{"formula": "BN in the cubic F-43m structure with 1.56% of the N atoms replaced by O (1.3×10²¹ cm⁻³)", "case": "periodic dopants in the neutral charge state, lattice vectors of the r2SCAN-relaxed undoped host, spin-orbit effects omitted", "xc": "r²SCAN", "remark": "not checked against measurements", "number of delocalised electrons contributed per dopant": 1}